When ordered Ba₁.₅Sr₁.₅BeO₄ [#5] is calculated with r²SCAN, the net magnetic moment is 0.00 μB/atom. We ran r²SCAN on CsTi₂Ru₄As₂ [#139] and found that its bulk modulus is 64 GPa.